DFT results

cubic NaCl(100)/orthorhombic OsP2(010) junction | r²SCAN+rVV10 with HSE06 band edges | valence band offset ΔE_v (positive if lower in the substrate) -2.56 eV | conduction band offset ΔE_c (positive if lower in the substrate) 2.75 eV
KTaO3/La0.5Bi0.5ScO3 heterostructure (substrate: KTaO3(001)) | a dielectric-dependent hybrid+SOC | valence band offset ΔE_v (positive if lower in the second layer) -0.963 eV | computed band gap E_g of the first layer 3.775 eV | computed band gap E_g of the second layer 3.815 eV
AlAs0.125Sb0.875/In0.0625Al0.3125Ga0.625Sb heterostructure (substrate: GaSb(001)) | HSE06+SOC | conduction band offset ΔE_c (positive if lower in the first layer) -0.166 eV | valence band offset ΔE_v (positive if lower in the second layer) -0.397 eV | computed band gap E_g of the first layer 1.508 eV | computed band gap E_g of the second layer 0.945 eV
crystalline V–HfO2 interface, interfacial oxygen 2 nm⁻² | r²SCAN (remark: a learned potential made the glass; this method failed its lab check) | effective work function 3.893 eV
In2Se3-tet/ZrS3 vdW heterojunction | HSE06 with r²SCAN's spin-orbit shift | computed band gap E_g of the bottom layer 2.013 eV | computed band gap E_g of the top layer 1.504 eV
rhombohedral RbErO2(0001)/cubic CaO(100) junction | r²SCAN+rVV10 with HSE06 band edges (remark: 4f levels left out) | valence band offset ΔE_v (positive if lower in the substrate) 2.95 eV | conduction band offset ΔE_c (positive if lower in the substrate) 2.73 eV
tetragonal AgGaSe2(110)/orthorhombic GeS(100) junction | r²SCAN+rVV10 with HSE06 band edges | valence band offset ΔE_v (positive if lower in the substrate) -0.43 eV | conduction band offset ΔE_c (positive if lower in the substrate) -0.73 eV
SnO2/WS2 monolayer interface | r²SCAN (remark: a learned potential made the glass; this method failed its lab check) | gate dielectric density 6.070 g/cm3 | optical dielectric constant of the insulator 4.115
Pt(111) on HfO2(210) (polar orthorhombic hafnia structure) | r²SCAN+rVV10 (remark: this method failed a lab check: a work of adhesion's change between two substrates) | W_sep 1.57 J m-2 | work of adhesion (capped at twice the metal surface energy) 1.57 J m-2 | angle of contact 104 deg
CaSn3/diamond(110) metal-semiconductor junction | r²SCAN with HSE06 band edges (remark: this method failed its lab check) | n-SBH 4.01 eV | p-SBH 1.29 eV
Si(111) covered by epitaxial CaF2 | r²SCAN+rVV10 (remark: an idealized interface; not checked against measurements) | ion-clamped inverse interfacial capacitance C_i⁻¹ 2.7 m²/F | clamped-ion EOT penalty 0.9 angstrom
cubic Fe(100) covered by monoclinic Al2O3(100) | r²SCAN+rVV10 (remark: an idealized interface; this method failed its lab check) | inverse interface capacitance 1/C_i (ions relaxed) -0.5 m²/F | added EOT (electronic + ionic response) -0.2 angstrom
IrO2/6H-SiC(0001) metal-semiconductor junction | r²SCAN | specific interface energy γ_i -3.55 J m-2
tetragonal MoSi2(001)/orthorhombic Zr3N4(100) contact | r²SCAN+rVV10 with HSE06 band edges (remark: this method failed a lab check: a barrier's change between two metals on one substrate) | n-SBH 0.15 eV | p-SBH 1.81 eV
orthorhombic MoO3(100) covered by triclinic Nb2Se9(010) | r²SCAN+rVV10 | W_sep 0.30 J m-2 | minimum interfacial distance 2.11 angstrom | interface dipole potential -1.27 eV
I-42d ZnSiAs2(100) on F-43m ZnSe(100), fit 2 | r²SCAN+rVV10 (remark: not checked against measurements) | valence band offset ΔE_v (positive if lower in the substrate) 0.35 eV | conduction band offset ΔE_c (positive if lower in the substrate) -0.09 eV
cubic InSb(110) covered by hexagonal LaCu2(10-10) | r²SCAN+rVV10 (remark: this method failed a lab check: work of separation) | W_sep 1.86 J m-2
cubic CdS(100)/cubic InAs(100) junction, lattice match 4 | r²SCAN+rVV10 (remark: this method missed its lab check) | conduction band offset ΔE_c (positive if lower in the substrate) 0.64 eV
orthorhombic Ni3B(001)/wurtz-stannite Cu2CdSiS4(110) contact | r²SCAN+rVV10 with HSE06 band edges (remark: this method failed a lab check: a barrier's change between two metals on one substrate) | n-SBH 1.14 eV | p-SBH 1.22 eV
NaF(001)–CuAu(101) interface | r²SCAN+rVV10 (remark: this method failed a lab check: a work of adhesion's change between two substrates) | W_sep 0.39 J m-2 | work of adhesion (capped at twice the metal surface energy) 0.39 J m-2 | angle of contact 136 deg
Ge/Si0.25Ge0.75(001) heterojunction with Cu incorporated interstitially at the interface, 1.59×10¹⁴ per cm² | r²SCAN (remark: another sort of site lies lower; the alloy is an ordered stand-in) | ΔE_seg (Si0.25Ge0.75 bulk → interface) 0.01 eV | ΔE_seg (bulk Ge → interface) -0.16 eV | partitioning energy (bulk Ge minus bulk Si0.25Ge0.75) 0.18 eV
cubic RuAl(111) covered by rhombohedral Al2O3(0001) | r²SCAN+rVV10 (remark: an idealized interface; this method failed its lab check) | ion-clamped inverse interfacial capacitance C_i⁻¹ -1.0 m²/F | clamped-ion EOT penalty -0.4 angstrom
Ca0.5Pb0.5TiO3/KTa0.25Sb0.75O3 on KTa0.25Sb0.75O3(001) | a dielectric-dependent hybrid+SOC (remark: this method failed a lab check: barrier for electrons) | conduction band offset ΔE_c (positive if lower in the first layer) -0.991 eV
LaAlO3/NaNbO3 heterostructure (substrate: NaNbO3(001)) | a dielectric-dependent hybrid+SOC (remark: this method failed a lab check: barrier for electrons) | conduction band offset ΔE_c (positive if lower in the first layer) -2.064 eV
Ti0.8Sr0.2O1.8/4H-SiC interface | r²SCAN with hybrid band edges (remark: a learned potential made the glass; this method failed a lab check: barrier for electrons) | conduction band offset ΔE_c (positive if lower in the semiconductor) -0.282 eV
tetragonal MgSiAs2(001)/tetragonal Cu2CdGeSe4(001) junction | r²SCAN+rVV10 with HSE06 band edges | valence band offset ΔE_v (positive if lower in the substrate) 0.65 eV | conduction band offset ΔE_c (positive if lower in the substrate) 1.57 eV
CuAl2 on Cd2SeTe(110) | r²SCAN | specific interface energy γ_i 0.80 J m-2
tetragonal InGaP2(100) [zincblende (110)] covered by monoclinic AlGa3N4(010) [wurtzite (11-20)] | r²SCAN+rVV10 | W_sep 1.21 J m-2 | minimum interfacial distance 1.79 angstrom | interface dipole potential -0.38 eV
monoclinic Cu2SnS3(010)/orthorhombic Sb2S3(100) junction | r²SCAN+rVV10 with HSE06 band edges | valence band offset ΔE_v (positive if lower in the substrate) 0.48 eV | conduction band offset ΔE_c (positive if lower in the substrate) -0.70 eV
hexagonal GdInO3(10-10) covered by cubic LuNiSb(100) | r²SCAN+rVV10 | W_sep 2.14 J m-2 | minimum interfacial distance 1.95 angstrom | interface dipole potential 0.81 eV
TaSi2/c-BN(110) metal-semiconductor junction | r²SCAN with HSE06 band edges (remark: this method failed its lab check) | n-SBH 2.61 eV | p-SBH 3.17 eV
NbGa3 on Si(001) | r²SCAN | specific interface energy γ_i 0.94 J m-2